{"formula": "HfSe", "case": "film with its surfaces parallel to the (11-20) planes, approximately 9 Å thick", "xc": "LDA", "computed bandgap energy [eV]": 0.00}